Q: What does rVV10 give for Cs2PdHg2Cl8 (C2/m)?
A: The Debye temperature from elastic constants is 139.3 K.